Computed values

α-cristobalite SiO2(101) with 4.9 single silanols per nm², band of the O-H stretch of weakly hydrogen-bonded OH bonded to Si (the higher in wavenumber of 2 such; 2 modes per cell) at the reacting site before the step O-H* + InMe3 → O-InMe2* + CH4, 1.6 nm² cell; r²SCAN+rVV10 (remark: such values missed their lab check in r2SCAN+rVV10; rough for a hydrogen-bonded group); Morse-estimated fundamental ν01: 3582 cm^-1